crystal	symmetry	theory	result	measured
MnRh5Zn2	I4/mmm	r²SCAN	product of resistivity and electron mean free path along the least favourable axis 14.9 ×10⁻¹⁶ Ω m²	-
Y3Rh	Cmcm	r²SCAN	product of resistivity and electron mean free path along the least favourable axis 34.3 ×10⁻¹⁶ Ω m²; spin polarization P of the electric current 9 %	-
beta-moly disilicide	-	r²SCAN	E_f -0.44 eV atom⁻¹	MoSi2 (tetragonal, I4/mmm): formation enthalpy = -131.5 kJ/mol, or -0.4543 eV/atom
NbCoRuIn	F-43m	r²SCAN	In 5s orbital occupancy per atom 1.1; indium 5s band centre (filled states only, Fermi level at zero) -7.02 eV; In 5p orbital occupancy per atom 2.4; indium 5p band centre (filled states only, Fermi level at zero) -3.50 eV	-
Rb4TlY3O8	R-3m	r2SCAN shifted to the HSE06 gap	n(E ⊥ c) at 589 nm 2.00; n (E ∥ c, λ = 589 nm) 1.89	-
TiBr3	P-1	r2SCAN+U+rVV10	average Bader volume per Ti atom 10.3 Å^3; average Bader volume per Br atom 34.7 Å^3	-
CsLi2Ca2Br7	I4/mmm	r2SCAN+rVV10	EFG Vzz (Cs) -1.09 ×10²¹ V/m²; (Vxx − Vyy)/Vzz at the Cs site 0.00; Cs NQCC (absolute value) 0.091 MHz; frequency of the uppermost Cs NQR line 0.019 MHz; EFG Vzz (Li) -0.026 ×10²¹ V/m²; (Vxx − Vyy)/Vzz at the Li site 0.00	-
Mg4InSn4	I4/m	r²SCAN	In 5s projected DOS at the Fermi level (states/eV per In atom) 0.11; In 5p projected DOS at the Fermi level (states/eV per In atom) 0.47; Sn 5s projected DOS at the Fermi level (states/eV per Sn atom) 0.071; Sn 5p projected DOS at the Fermi level (states/eV per Sn atom) 0.62	-
NiWO(PO4)2	Pnma	r2SCAN+U	Ni 3d orbital occupancy per atom 8.2; centre of gravity of the occupied Ni 3d states with respect to the top of the valence band -2.67 eV; W 5d orbital occupancy per atom 3.0; centre of gravity of the occupied W 5d states with respect to the top of the valence band -5.62 eV; P 3p orbital occupancy per atom 1.0; centre of gravity of the occupied P 3p states with respect to the top of the valence band -5.93 eV	-
YRh2Sn4	Pnma	r²SCAN	average Bader volume per Y atom 16.3 Å^3; average Bader volume per Rh atom 21.3 Å^3; average Bader volume per Sn atom 21.9 Å^3	-
Cs2CaCdI6	P-3m1	r2SCAN+rVV10	m* of holes parallel to the (001) plane 1.1 m_e; c-axis hole effective mass 3.4 m_e	-
Hf6AlBi2	P-62m	r²SCAN	interband ε2 at 3 eV 15; interband ε2 at 5 eV 10	-